{"compound": "Si₀.₅Ge₀.₅(100) with OH on the Si atom and H on the Ge atom of every dimer, alternating sides along the row", "system": "band of the O-H stretch of weakly hydrogen-bonded OH bonded to Si (2 modes per cell) at the reacting site after the step O-H* + HfCl4 → O-HfCl3* + HCl, cell area 1.2 nm²", "method": "GGA-PBEsol", "remark": "one random arrangement of the alloy; the product may have lower forms", "intensity-weighted mean harmonic frequency [cm⁻¹]": 3616}
{"compound": "MgZnO₂ (Pmc21) with 6.25% of the Zn sites occupied by Ge (1.3×10²¹ cm⁻³)", "system": "ordered (non-random) alloy, ordered array of neutral dopants, undoped-host r2SCAN cell, site point group Cs, SOC off", "method": "HSE06 on r2SCAN geometries", "remark": "not checked against measurements; another form is close in energy, and other methods may prefer it", "computed average energy of the Ge s in-gap band measured from the valence-band maximum [eV]": 1.95, "computed Ge s gap-state band bottom, measured from the valence-band maximum [eV]": 1.94, "computed Ge s in-gap band maximum above the valence-band maximum [eV]": 1.96, "f_occ of the Ge s in-gap level [%]": 100, "fraction of the Ge s level in the band gap residing on Ge [%]": 31}
{"compound": "Ta2N", "space_group": "P-31m", "system": "K on Ta's site", "method": "optB86b-vdW on r2SCAN geometries", "remark": "not checked against measurements", "solution energy of K relative to bulk K and bulk Ta [eV]": 5.09}
{"compound": "single aluminum adatom at an A-type step, with its square microfacet, on Ti(0001)", "method": "transition-state theory on r2SCAN+rVV10 with PBEsol's prefactor", "remark": "this method missed its lab check on barriers", "Γ_edge per path for hops along the step foot at 25 °C [s⁻¹]": 290000, "Γ_edge per path for hops along the step foot at 100 °C [s⁻¹]": 8e+06, "Γ_edge per path for hops along the step foot at 250 °C [s⁻¹]": 3.6e+08, "Γ_edge per path for hops along the step foot at 400 °C [s⁻¹]": 2.9e+09}